Simulation summary

Crystal; Symmetry; Case; Functional; Result
NbScMg2N4; P2/m; -; r2SCAN; "B/G 1.35; longitudinal sound velocity 9.14 km/s; shear sound velocity 5.58 km/s; mean sound velocity v_m 6.16 km/s; Θ_D 833 K; minimum phonon thermal conductivity 2.3 W/m·K"
In3RuY4; P4/mmm; 99Ru Mössbauer spectrum; r2SCAN; "isomeric shift of ruthenium referred to Ru metal -0.15 mm/s; signed quadrupole coupling constant (QCC) of Ru 0.29 mm/s; Ru-site V_zz 3.71 ×10²¹ V/m²; Ru quadrupolar asymmetry parameter η_Q 0.00"
LaCoN3; C2/m; -; r2SCAN; "elastic stiffness C44 17.3 GPa; elastic stiffness C55 10.9 GPa; elastic stiffness C66 11.8 GPa; elastic stiffness C15 4.2 GPa; elastic stiffness C25 -3.3 GPa; elastic stiffness C35 -4.8 GPa"
CoLaF7; P21/c; -; r²SCAN+U; "electron density-of-states effective mass 29 m_e; N_c at 300 K 3.9e+21 per cm³; spacing of the two lowest conduction bands in the spin channel of the CBM 0.00 eV; effective mass of a hole (m*_h) 21 m_e; density of states effective mass of holes 12 m_e; N_V (300 K) 1e+21 per cm³"
Sn2K2Si2O7; P-3m1; -; r2SCAN; "effective mass of electrons in the (001) plane 0.44 m_e; electron mass parallel to the c-axis 1.2 m_e"
C12H9BrN4O; P-1; -; r²SCAN+rVV10; "average QTAIM charge of C 0.36 e; average QTAIM charge of H 0.13 e; average QTAIM charge of O -1.23 e; average QTAIM charge of N -1.05 e; average QTAIM charge of Br -0.07 e"
Rh7Al3; C2/m; -; r2SCAN; "lightness (L*) 84; a* coordinate in CIELAB color space 0.00; yellowness (b*) 0.00; chroma in the CIE L*a*b* colour space 0.00"
ZrYLa2As4; P2/m; -; r²SCAN+rVV10; mean atomic volume 25.4 Å^3/atom